crystal	space group	system	theory	remark	result
ZnO (wurtzite), Ca content 33.3% of cation sites	-	stress-free, one quasi-random Zn32Ca16O48 cell	DFT (PBEsol)	the same calculation in r2SCAN+rVV10 missed its lab check	optical dielectric constant normal to the c-axis 4.22; ion-clamped dielectric constant parallel to c 4.25
an O vacancy near the interface of amorphous HfO2 on amorphous InGaZnO4	-	0.0 Å into the amorphous HfO2 from interface 1, at a site bonded to 2 Hf + 1 In + 1 Zn, Fermi level at the VBM of amorphous InGaZnO4, against O2 molecules	r2SCAN meta-GGA	one site in one model; includes a wider rearrangement of the stack; not converged with the cell's size; a lower structure may be missing; not checked against measurements	E^f (q = +2) -1.42 eV
N(CH3)3* → CH3N(CH2)CH3* + H* on Al/Co-terminated CoAl(110)	-	-	rev-vdW-DF2	-	dTS(C-H), breaking bond 1.44 Å; magnitude of the TS imaginary frequency with the slab atoms held fixed 915 1/cm; Q_ads^TS (Bader, net) -0.36 e; ΔE_ZPE‡ for the forward reaction -0.16 eV
amorphous In-Ga-Zn oxide (In:Ga:Zn = 2:2:1)	-	In atom (bonded to 6 O; 3.54 Å from the defect) at interstitial H (charge -1; as H on metal; nearest metals Ga at 1.6 Å, Ga at 2.4 Å, Zn at 2.5 Å, Zn at 3.0 Å and In at 3.5 Å)	LAK on r²SCAN geometries	such values missed their lab check, which had only other elements; a learned potential made the glass; usually not the lowest form at this charge; includes a lasting rearrangement of the glass	¹¹⁵In nuclear quadrupole coupling constant (C_Q) 280 MHz
amorphous SiO2 surface bearing 4.1 OH per square nanometer	-	etch step (*O)SiCl3 + HCl(g) + H2O(g) → *OH + H2O(g) + SiCl4(g) (HCl breaking the last Si-O back bond, with H2O as the proton's relay; once the site has reacted with 2 HCl), at the Si that starts bonded to O at 1.61, Cl at 2.01, Cl at 2.03 and Cl at 2.04 Å, whose 1.61 Å bond breaks, 1.45 nm² cell	HSE06-D3(BJ)//r²SCAN+rVV10 with a ωB97M-V cluster correction	r2SCAN+rVV10 missed its lab check on barriers; one patch of a glass that a learned potential made; one site of one small amorphous model; the surface is metastable, as it has a lower form	E(TS) − E(separated reactants) 0.28 eV; E(TS) − E(adsorbed products) 0.57 eV
gas-phase reaction Si(CH3)3(N(CH3)2) + B(OH)(OSiH3)2 → Si(CH3)3(OB(OSiH3)2) + HN(CH3)2	-	second reactant: a molecular model of boron's hydroxyl; surface modeled: silica	transition-state theory with Eckart tunneling on ωB97M-V//ωB97X-D3(BJ)	not checked against measurements; part of the path wasn't followed, so the barrier may be higher	log10 k_HPL at 100 °C (k in cm³/molecule/s) -21.9; log10 k_HPL at 200 °C (k in cm³/molecule/s) -20.8; log10 k_HPL at 300 °C (k in cm³/molecule/s) -20.0; log10 k_HPL at 400 °C (k in cm³/molecule/s) -19.5
the gas-phase dissociative electron attachment e⁻ + SnF4(PMe3) → SnF3(PMe3)⁻ (as loosely held pieces) + F	-	-	PBE0-D3(BJ)//ωB97X-D3(BJ)	not checked against measurements	thermochemical reaction threshold ΔE(0 K) 1.43 eV
aluminum-doped TiO2 anatase with interstitial hydrogen (2 Al in place of Ti and 2 H_int in 8 formula units)	-	lowest arrangement found, stress-free, space group P21	HSE06 on r²SCAN+rVV10 geometries	not checked against measurements	computed band gap Eg 3.8 eV
La_Mo in free-standing monolayer 2H-MoS2	-	-	HSE06 hybrid DFT	may be a broken-symmetry spin state; such sites, shapes and spins missed their lab check	μ_spin, net, at charge -1 0.0 μB
MoF6 adsorbed on fluorinated rutile TiO2(110), with 5.2 terminal F and 5.2 bridging F per nm²	-	coverage 0.87 per nm², intact	r²SCAN+rVV10	the surface is metastable, as it has a lower form	shortest nonbonded distance from Mo of the adsorbed species to F of the substrate surface 3.48 Å; largest adsorption-induced change in Mo-F bond length 0.005 Å
pristine Al(111)	-	surface Al atom (bonded to 7 Al, and to Cl and Mo of the adsorbate; 0.3 Å above the adsorbate-free surface's top heavy atom) beside the adsorbed product of the step MoCl5 → MoCl4* + Cl*, coverage 0.91 per nm²	r²SCAN ΔSCF on r²SCAN+rVV10 geometries	its lab check passed, but had no case like this; the product may have lower forms	BE(Al 2p3/2) relative to the Fermi edge with single-line experimental calibration 73.19 eV; Al 2p3/2 CLS relative to the substrate component 0.54 eV; initial-state Al 2p3/2 chemical shift referenced to the substrate signal 0.49 eV; final-state relaxation term in BE(Al 2p3/2) − BE(substrate Al 2p3/2) 0.05 eV
(100) 180° domain wall in tetragonal PbTi0.833Zr0.167O3	-	one random arrangement of 180 sites	r²SCAN+rVV10	-	unit-cell edge a of a single domain 3.923 Å; single-domain lattice constant c 4.185 Å
cubic barium palladium silicide (BaPdSi)	No. 198	r2SCAN structure	r²SCAN+SOC	-	Sharvin conductance per unit area through the (001) plane 0.156 ×10¹⁵ S/m²; Sharvin conductance per unit area through the (110) plane 0.163 ×10¹⁵ S/m²; Sharvin conductance per unit area through the (111) plane 0.165 ×10¹⁵ S/m²
hydroxylated α-Al2O3(0001) (15.3 bridging OH/nm²)	-	C atom (in C10H14IrO4; bonded to H and 2 C; C-C 1.39 to 1.42 Å) of the adsorbed product of the step O-H* + Ir(acac)3 → O-Ir(acac)2* + Hacac, coverage 0.73 per nm²	r²SCAN+rVV10	the product may have lower forms	C–H bond length 1.08 Å; vertical offset Δz from the highest non-H atom of the pre-adsorption surface 3.7 Å
cubic OsSi (osmium monosilicide)	No. 221	0.2 at.% excess Os	PBEsol + dilute-defect thermodynamics	the same calculation in r2SCAN missed its lab check on diffusion in compounds; a lower path may exist	effective activation energy for divacancy-mediated diffusion at 300 °C (formation + migration) 5.04 eV; Q_eff (300 °C, Os interstitial, formation + migration) 8.13 eV
amorphous In2O3 (a-In2O3)	-	O atom (bonded to 3 In; 2.42 Å from the defect) at interstitial H (charge -1; as H on metal; nearest metals In at 1.9 Å, In at 1.9 Å, In at 2.6 Å, In at 2.6 Å and In at 3.8 Å)	LAK on r²SCAN geometries	such values missed their lab check; a learned potential made the glass; usually not the lowest form at this charge	C_Q (e²qQ/h) of ¹⁷O 3.98 MHz
3-layer stack of BN in Ab Bc Ca stacking	-	sites lettered from the bottom, anions in capitals	DFT-LDA	not checked against measurements	valence band maximum with respect to the top-surface vacuum level -5.838 eV; vacuum-aligned CBM (top-side vacuum reference) -1.764 eV
gas-phase reaction Ta(CF3)Cl4 → Ta(CF3)Cl3 + Cl	-	-	a collision-limit estimate on ωB97M(2)//PBE0-D3(BJ)	not checked against measurements	maximum possible log10 k∞ at 200 °C, k∞ in s⁻¹ -22.7; maximum possible log10 k∞ at 300 °C, k∞ in s⁻¹ -15.8; maximum possible log10 k∞ at 400 °C, k∞ in s⁻¹ -10.9
gas-phase dissociative electron attachment e⁻ + SnEtCl → SnCl + C2H5⁻	-	-	ωB97M-V//ωB97X-D3(BJ)	not checked against measurements	thermochemical reaction threshold ΔE(0 K) 2.39 eV
Si–N bond cleavage in SiH2(NH2)-NHSiH3 (a cluster model of H-rich nitride or polysilazane) by OH⁻ in aqueous solution	-	3 further explicit waters, etchant at 1 mol/L, associative path	DLPNO-CCSD(T)/CBS//B3LYP-D4 plus ωB97M-V/SMD solvation	this method missed its lab check; the change with temperature is unreliable; ωB97M-V's Si-N barriers are far below those from measured etch rates	log10 of the per-bond transition state theory rate in s⁻¹ at 80 °C in 1 M etchant 2.8
In2O3 (Ia-3) doped on In sites at an atomic ratio Tl/(Tl + In) = 6.25% (1.9×10²¹ cm⁻³)	-	periodic array of neutral dopants, site beside 6 O, at the undoped r2SCAN lattice, a competing form, moved to the site beside 6 O, site symmetry -3	r2SCAN meta-GGA	not checked against measurements	energy relative to the preferred form with site symmetry 2 0.06 eV; average bond length around Tl 2.261 Å; magnitude of the Tl off-centring from the lattice site 0.00 Å
wurtzite gallium mononitride	No. 186	gallium vacancy paired with iron substituting for gallium, charge -3, spin 5/2, about C1 symmetry, nucleus: Ga with 4 N at 1.92 to 1.96 Å, 3.2 Å from the atom with the most spin, the lower in isotropic coupling's size of 2 such	PBEsol on HSE06 geometries	-	⁶⁹Ga quadrupole coupling constant -7.55 MHz; N↑ − N↓ in the atom's Voronoi cell 0.013 electrons
hexagonal Ti3SiC2 (titanium carbosilicide)	No. 194	-	PBEsol + Boltzmann transport	the same calculation in r2SCAN missed its lab check	λa at 295 K, electron mean free path from (ρλ)_a/ρph,a 11.0 nm; EMFP at 295 K, ∥ c (ρλ product / phonon-limited resistivity) 7.81 nm; electron mean free path along [100], weighted by contribution to the current, at 295 K 12.4 nm; current-weighted electron MFP along c at 295 K 8.84 nm
gas-phase reaction Sc(SiMe3)Cl2 → ScCl2 + SiMe3	-	-	ωB97M(2)//PBE0-D3(BJ)	not checked against measurements	bond dissociation energy at 298 K (as an enthalpy) 214.7 kJ mol⁻¹
4H-carborundum	No. 186	zinc substituting for silicon, 4H polytype, charge +1, spin 3/2, on the hexagonal site of Si, about C3v symmetry	DD-PBE0 on HSE06 geometries	-	summed spin population Σρ(C) 2.63 electrons; summed spin population Σρ(Si) 0.15 electrons; summed spin population Σρ(Zn) 0.22 electrons
reaction Ru(Me-amd)2(CO)2* → Ru(CH3NC(CH3)NCH2)(Me-amd)(CO)2* + H* on Ru(0001)	-	Me-amd: N,N'-dimethylacetamidinate	harmonic transition-state theory on r²SCAN+rVV10//rev-vdW-DF2	the same calculation in rev-vdW-DF2 missed its lab check on barriers	log10 of the forward rate constant in s⁻¹ at 200 °C 8.0; log10 of the forward rate constant in s⁻¹ at 300 °C 9.0; log10 of the forward rate constant in s⁻¹ at 400 °C 9.7; log10 kb (s⁻¹ per site, unit coverages) at 300 °C -5.3; base-10 logarithm of the reactive sticking coefficient at 300 °C 0.0
AlClF2 adsorbed on Al-terminated γ-TiAl(110)	-	-	detailed balance with unit sticking on rev-vdW-DF2	this method missed its lab check on binding energies	lg(k_des/s⁻¹) at T = 200 °C -5.7; lg(k_des/s⁻¹) at T = 300 °C -1.7; lg(k_des/s⁻¹) at T = 400 °C 1.0
Ti(CH3CH(CH3)O)3 adsorbed on Al-terminated Al3Ti(110)	-	-	r²SCAN+rVV10//rev-vdW-DF2	the same calculation in rev-vdW-DF2 missed its lab check	ΔE_form (ref. Ti(s), CH4(g), H2O(g), H2(g)) 1.03 eV
cubic PbSe (lead monoselenide)	No. 225	1/2[110](001) slip, between atomic planes 3.09 Å apart	r2SCAN meta-GGA	-	slip vector magnitude 4.369 Å
gaseous HfCp(NMe2)3	-	name: (cyclopentadienyl)tris(dimethylamido)hafnium	ωB97M-V//ωB97X-D3(BJ)	-	ΔE_relax (cation, neutral geometry → cation geometry) -0.45 eV
an isolated pair of neutral Si and Pb atoms	-	lowest electronic state found, relative to the separate atoms	scalar-relativistic ωB97M-V	not checked against measurements	interatomic potential energy U(r) at r = 0.6 Å 956.6 eV; interatomic potential energy U(r) at r = 0.7 Å 578.4 eV; interatomic potential energy U(r) at r = 0.8 Å 355.6 eV; interatomic potential energy U(r) at r = 0.9 Å 219.9 eV
tetragonal (P42/nmc) HfO2 with Pb on 6.25% of the cation sites and compensating vacancies on 3.12% of the O sites	-	stress-free, one quasi-random Hf30Pb2O62 cell	r²SCAN+rVV10	the tetragonal cell is distorted, and is tetragonal only on average	average volume per cation 33.60 Å³